- dimerized diamond(100)-(2×1) surface with a full monolayer of H, one per dimer atom, etch step (*C)2(*CH)CH + F2(g) → (*C)2CHF + *CHF (F2 breaking the C-C dimer bond), 1.01 nm² slab cell: r2SCAN+rVV10 length of the new C-F bond in the product (shorter of two) 1.39 Å, length of the new C-F bond in the product (longer of two) 1.40 Å